First-principles data

According to r²SCAN+rVV10, wurtzite Al0.67Sc0.33N with Y on 16.7% of the cation sites ((0001) film at -3% biaxial strain, one quasi-random Al24Sc16Y8N48 cell) (remark: not checked against measurements) has an ε⊥^S (static, E ⊥ c) of 10.50 and a static k value along c at fixed strain of 13.38.
At the rev-vdW-DF2 level, the CH3CHO* + O* → CH2CHO* + OH* step on the (110) surface of Mo (remark: this method missed its lab check) shows a barrier height from the separately adsorbed reactants of 1.37 eV.
According to PBEsol on r²SCAN geometries, the Holt-type inversion domain boundary on (10-10) in SiC [P6_3mc] (after a lateral shift from the ideal structure) (remark: not checked against measurements) has a fault energy per unit area of 1869 mJ/m².
At the r²SCAN+rVV10 level, the reaction RuO4 → RuO3* + O* at a full inhibitor layer of ethanol (bound by EtOH → C2H5O* + ½ H2; 4.7 per nm²), less one molecule per cell, on clean Cu(111) (A = 1.48 nm² per cell) (remark: an unconfirmed saddle; the inhibitors move aside, over an unknown barrier) shows a QTAIM charge of the reacting Ru atom at the transition state of 1.60 e and a QTAIM charge of the reacting O atom at the transition state of -1.02 e.
At the LAK on r²SCAN geometries level, InAs:Mg (F-43m, N_Mg = 5.6×10²⁰ cm⁻³, 3.12% of In sites) (ordered neutral dopants, r2SCAN+rVV10 lattice parameters of the pristine host, spin-orbit coupling neglected) (remark: not checked against measurements) shows an impurity scattering potential for holes (rms matrix element times cell volume) at q = 0.52 Å⁻¹ and 0.24 eV from the valence band edge of 14 eV Å³.
According to RPBE, a Si dangling bond (backed by three Si, a centre of the Pb family) near the interface of SiO2 on (110)-oriented Si (0.7 Å into the Si from interface 2, total charge 0, reaction: Si• + HF → Si-F + H) (remark: one path at one site in one model; the released atom ends up bonded, not free; an end point may not be fully relaxed; the path dips below its start; not checked against measurements) has an energy difference between final and initial states, E_f − Ei of -0.33 eV.
According to r2SCAN meta-GGA, fcc Ir(100) with 14.4 O atoms per nm², deposited at random and annealed (mean of 2 samples, 118 Å² surface cell) (remark: not checked against measurements) has a k∥-conserving fraction of electron reflection of 0.27 and a R_inter (fraction of electrons reflected into another band) of 0.45.
At the r2SCAN meta-GGA level, Si substituting for Ga neighboring Si substituting for Ga in indium gallium zinc oxide InGaZnO4 [P2/m] (net charge +2, row-wise ordering of Ga and Zn atoms) (remark: such values missed their lab check, which had only other elements) shows a Zn 2p ΔBE (initial state, defective minus perfect crystal, 4-atom average at 2.8 Å from the defect center) of 0.79 eV and a Ga 2p ΔBE (initial state, defective minus perfect crystal, 2-atom average at 3.6 Å from the defect center) of 0.84 eV.
According to PBEsol on HSE06 geometries, Si substituting for Al in corundum (Al2O3) (charge 0, spin 1/2, about C3 symmetry, nucleus: Al with 6 O at 1.85 to 1.97 Å, 3.14 Å from the atom with the most spin, mean of 3 alike) (remark: this charge is never the stable one; the isotropic part lacks core polarization) has a ²⁷Al isotropic hyperfine coupling constant of 13.1 MHz and an axial part b of the aluminum-27 hyperfine interaction (A∥ = A_iso + 2b) of 0.59 MHz.
At the transition-state theory on optB88-vdW//r²SCAN+rVV10 level, the reaction Hf(NMe2)4 → Hf(NMe2)3* + NMe2* (Hf(NMe2)4 = tetrakis(dimethylamido)hafnium) at a full inhibitor layer of benzotriazole (bound by benzotriazole → C6H5N3*; 2.0 per nm²) on clean W(110) (1.48 nm² supercell, gas pressure 10 Pa) (remark: not checked against measurements; with estimated vibrations) shows a log10[k(250 °C)/s⁻¹] for the adsorbed precursor state reacting of -10.5.
At the HSE06+rVV10 on r²SCAN+rVV10 geometries level, single Mo atom on freestanding 1H-phase MoS2 monolayer with both S atoms removed from each of two neighbouring columns (remark: the same calculation in r2SCAN+rVV10 missed its lab check; a lower path may be missing) shows a transition-state energy relative to the isolated atom, for passage through the sheet of -2.89 eV and a transition-state energy for passing through the sheet, relative to an adatom on the pristine sheet of -1.68 eV.
At the HSE06 ΔSCF on r²SCAN+rVV10 geometries level, a surface O atom (bonded to Zr, and to Zr of the adsorbate; 0.6 Å above the adsorbate-free surface's top heavy atom) beside the adsorbed product of the step (O)2Zr(NMe2)2* + H2O → (O)2Zr(NMe2)(OH)* + HNMe2 (earlier: Zr(NMe2)4 binds at O-H and loses NMe2 as HNMe2, then the grafted group loses NMe2 as HNMe2 to another O-H) on hydroxylated monoclinic ZrO2(-111), with 4.5 bridging OH per nm² (coverage 0.75 per nm²) (remark: its lab check passed, but had no case like this; the product may have lower forms) shows an O 1s binding energy (referenced to the vacuum level of the adsorbate-free surface, calibrated to one measured line) of 533.75 eV and an oxygen 1s core-electron binding energy shift (ΔCEBE) from the same level in the substrate of -0.88 eV.
According to r2SCAN meta-GGA, wurtzite Al0.75Sc0.25N alloyed with Zn and Si at 8.33% and 8.33% of the cation sites, respectively (zero stress, one Al28Sc12Si4Zn4N48 special quasirandom structure (SQS)) (remark: not checked against measurements) has a lattice parameter a of 3.221 Å and a unit-cell parameter c of 5.018 Å.
According to PBEsol (partly with r²SCAN force constants) + T-matrix and Boltzmann transport, Sb substituting for Ga in wurtzite GaN [P6_3mc] (q = +2, n_def = 1 × 10²⁰ cm⁻³, no scattering by free carriers) (remark: the same calculation in r2SCAN missed its lab check on dopants that give free carriers; the defect's scattering is probably a little low) has an average rate of phonon scattering by defects at 1 THz of 0.041 ns⁻¹, an average rate of phonon scattering by defects at 1.5 THz of 0.24 ns⁻¹, an average rate of phonon scattering by defects at 2 THz of 0.91 ns⁻¹, an average rate of phonon scattering by defects at 3 THz of 8.7 ns⁻¹, an average rate of phonon scattering by defects at 4 THz of 59 ns⁻¹ and an average rate of phonon scattering by defects at 6 THz of 33 ns⁻¹.
At the r²SCAN+rVV10 level, wurtzite Al0.75Sc0.25N with Y on 16.7% of the cation sites ((0001) film at +3% biaxial strain, one quasi-random Al28Sc12Y8N48 cell) (remark: this method missed its lab check) shows an ion-clamped dielectric constant perpendicular to c of 5.30 and an extraordinary component of the high-frequency dielectric tensor, E ∥ c of 5.55.
According to HSE06 on r²SCAN+rVV10 geometries, layered hexagonal (held flat) ZnO with Mg on 50% of the cation sites, with the dopants confined to every second basal plane (stress-free, Zn24Mg24O48 cell) (remark: not checked against measurements) has an energy relative to the wurtzite phase of 27.2 meV per formula unit.